{"compound": "amorphous InGaZnO4 of low density (5.53 g/cm³)", "system": "O atom (bonded to 2 In and 1 Zn at 1.90 to 2.09 Å), defect-free, quenched sample 4", "method": "LAK on r2SCAN geometries", "remark": "such values missed their lab check; a learned potential made the glass", "nuclear quadrupole coupling constant C_Q of ¹⁷O [MHz]": 2.23}